Calculated properties

Within r2SCAN, LuRhAl [Pnma] is found to have a calculated band gap of 0.00 eV.

Within PBE, neodymium hexaboride [Pm-3m, cubic] (remark: 4f moments left out) is found to have a net magnetic moment of 0.00 μB/atom.

Ca4Sb2Te [I-42d, tetragonal] was studied in r2SCAN+rVV10, where its net magnetic moment equals 0.00 μB/atom.

Within PBE, ZrAgCsSe3 [Cmcm, orthorhombic] is found to have a calculated band gap of 0.41 eV.

molybdenum mononitride [P21/c, monoclinic] was studied in r2SCAN, where its net magnetic moment equals 0.00 μB/atom.

As2Se2S [Cmc21] was studied in HSE06+D3, where its formation energy equals -0.09 eV/atom.

SrMgP2Se6 [P21] was studied in r2SCAN+rVV10, where its net magnetic moment equals 0.00 μB/atom.

Mg2GeSe4 [I-4, tetragonal] was studied in HSEsol, where its volume equals 25.5 Å³/atom.